Formula & Symmetry & Method & Result & experiment \\
\hline
CaZnTe2 & P-31m & r2SCAN & density ρ 5.251 g/cc; average nearest-neighbor distance ⟨d_NN⟩ 3.018 Å; lattice parameter along the a axis 7.468 Å; c 7.084 Å; average distance between Ca and its 6 nearest neighbours 3.075 Å; average distance between Zn and its 6 nearest neighbours 3.037 Å & - \\
In4GaN2Sb3 & R3m & r2SCAN & density ρ 6.069 g/cc; average nearest-neighbor distance ⟨d_NN⟩ 2.379 Å; lattice parameter along the a axis 4.080 Å; c 52.52 Å; average first-shell bond length around the Ga site 1.930 Å & - \\
Pd3SeS5 & P3m1 & r2SCAN+D3(BJ) & density ρ 5.809 g/cc; average nearest-neighbor distance ⟨d_NN⟩ 2.411 Å; lattice parameter along the a axis 3.588 Å; c 14.32 Å; mean distance d_avg of the 6 nearest atoms from the Pd site 2.415 Å & - \\
LaY2AlN & P4/mmm & PBEsol & density ρ 5.246 g/cc; average nearest-neighbor distance ⟨d_NN⟩ 2.601 Å; lattice parameter along the a axis 4.762 Å; c 4.992 Å; average distance between La and its 2 nearest neighbours 2.496 Å; average distance between Y and its 2 nearest neighbours 2.381 Å & - \\
BaSiClF5 & I4mm & r2SCAN & density ρ 2.860 g/cc; average nearest-neighbor distance ⟨d_NN⟩ 1.869 Å; lattice parameter along the a axis 5.959 Å; c 9.677 Å; average nearest-neighbor distance for fluorine atoms 1.679 Å & - \\
LaScCu2O4 & P-3m1 & r2SCAN & density ρ 5.023 g/cc; average nearest-neighbor distance ⟨d_NN⟩ 1.927 Å; lattice parameter along the a axis 3.549 Å; c 11.36 Å; mean distance d_avg of the 6 nearest atoms from the La site 2.373 Å & - \\
CsLaS2O8 & P-3m1 & r2SCAN & density ρ 3.216 g/cc; average nearest-neighbor distance ⟨d_NN⟩ 1.707 Å; lattice parameter along the a axis 5.640 Å; c 8.698 Å; mean distance d_avg of the 6 nearest atoms from the La site 2.387 Å & CsLaS2O8 (monoclinic, P21/c): density = 4.19 g/cm³ \\
CoCuGa2 & I-4m2 & PBEsol & density ρ 8.873 g/cc; average nearest-neighbor distance ⟨d_NN⟩ 2.487 Å; lattice parameter along the a axis 3.517 Å; c 7.925 Å; mean distance d_avg of the 12 nearest atoms from the Ga site 2.595 Å & - \\